DFT results

formula  system  method  remark  result
clean p(2×2)-reconstructed Si(100) surface with asymmetric (buckled) dimers after uptake of 10.2 S atoms/nm²  reaction H2S(g) → S(surface) + H2(g), 1.18 nm² slab cell  r2SCAN+rVV10  this method missed its lab check on metals; a rebuilt layer, which a real surface needn't reach  mean ΔE_rxn from zero up to this coverage -1.47 eV
GaN(10-10) + 6.1 Cl/nm² (adsorbed on the bare surface)  reaction 1/2 Cl2(g) → Cl(surface), 0.99 nm² slab cell  r2SCAN+rVV10  not checked against measurements; a rebuilt layer, which a real surface needn't reach  mean ΔE_rxn from zero up to this coverage -1.63 eV; average reaction energy from 4.1 per nm² to this coverage -1.68 eV